Crystal  Space group  Method  Mean Bader basin volume (Ag) [Å³]  Mean Bader basin volume (Sr) [Å³]  Mean Bader basin volume (F) [Å³]
SrAg3F6  Cmmm  r2SCAN  21.0  16.5  14.8